Computed values

F$_{\mathrm{O}}$–F$_{\mathrm{O}}$ in rutile (TiO$_{2}$) (charge 0, spin 1, about C2 symmetry, nucleus: Ti with 6 O at 2.00 to 2.03 Å, with the most spin, mean of 2 alike) was studied in r2SCAN on HSE06 geometries (remark: not checked against measurements), where its nuclear quadrupole coupling constant C$_{Q}$ of ⁴⁷Ti equals 18.1 MHz.